DFT results

monoclinic C17H13N3OS (P2_1/m) by r2SCAN+rVV10 => C 2p electron count per atom (filled states) 2.6, VBM-referenced center of mass of the occupied C 2p partial DOS -5.76 eV, H 1s electron count per atom (filled states) 0.6, VBM-referenced center of mass of the occupied H 1s partial DOS -6.17 eV, O 2p electron count per atom (filled states) 4.0, VBM-referenced center of mass of the occupied O 2p partial DOS -5.70 eV
orthorhombic GaAm3O6 (Cmc2_1) by r2SCAN meta-GGA => Ga 4s electron count per atom (filled states) 0.5, VBM-referenced center of mass of the occupied Ga 4s partial DOS -7.49 eV, Ga 4p electron count per atom (filled states) 0.8, VBM-referenced center of mass of the occupied Ga 4p partial DOS -5.37 eV, Am 6d electron count per atom (filled states) 1.1, VBM-referenced center of mass of the occupied Am 6d partial DOS -4.77 eV
orthorhombic CsGeON (Pca2_1) by r2SCAN meta-GGA => O 2p electron count per atom (filled states) 5.2, VBM-referenced center of mass of the occupied O 2p partial DOS -1.51 eV, N 2p electron count per atom (filled states) 4.4, VBM-referenced center of mass of the occupied N 2p partial DOS -2.85 eV
monoclinic La4GeAsI2 (P2/m) by r2SCAN+rVV10 => Ge 4p electron count per atom (filled states) 2.9, DOS-weighted average of E − E_F over occupied Ge 4p states -1.69 eV, As 4s electron count per atom (filled states) 1.4, DOS-weighted average of E − E_F over occupied As 4s states -10.70 eV, As 4p electron count per atom (filled states) 3.7, DOS-weighted average of E − E_F over occupied As 4p states -2.87 eV
CrNbTe5 (P21/m) by r2SCAN+rVV10 => Te 5p electron count per atom (filled states) 4.2, DOS-weighted average of E − E_F over occupied Te 5p states -3.25 eV
triclinic RbNa2Np2O7 (P-1) by r2SCAN+U => Rb 4p electron count per atom (filled states) 5.9, VBM-referenced center of mass of the occupied Rb 4p partial DOS -9.67 eV, Np 6d electron count per atom (filled states) 1.6, VBM-referenced center of mass of the occupied Np 6d partial DOS -3.71 eV, Np 5f electron count per atom (filled states) 3.6, VBM-referenced center of mass of the occupied Np 5f partial DOS -1.86 eV
tetragonal Ba2PtGaAl2 (P4mm) by r2SCAN meta-GGA => Ba 5p electron count per atom (filled states) 5.9, DOS-weighted average of E − E_F over occupied Ba 5p states -14.02 eV, Pt 5d electron count per atom (filled states) 9.2, DOS-weighted average of E − E_F over occupied Pt 5d states -3.54 eV, Ga 4s electron count per atom (filled states) 1.3, DOS-weighted average of E − E_F over occupied Ga 4s states -5.83 eV
tetragonal Sc4CoGa3 (P4/mmm) by r2SCAN meta-GGA => Ga 4p electron count per atom (filled states) 2.4, DOS-weighted average of E − E_F over occupied Ga 4p states -2.55 eV